Simulation summary

With LAK on r2SCAN geometries, we obtain for an O atom (bonded to 2 In, 1 Ga and 1 Zn; 3.92 Å from the defect) at interstitial H (charge +1; as a hydroxyl; nearest metals Ga at 2.3 Å, Zn at 2.4 Å, Zn at 2.5 Å, Ga at 2.6 Å and Zn at 3.2 Å) in amorphous InGaZnO4 (cooled at 3 K/ps) (remark: such values missed their lab check; a learned potential made the glass; the sign means little, as η is near 1) a C_Q (e²qQ/h) of ¹⁷O of -2.28 MHz.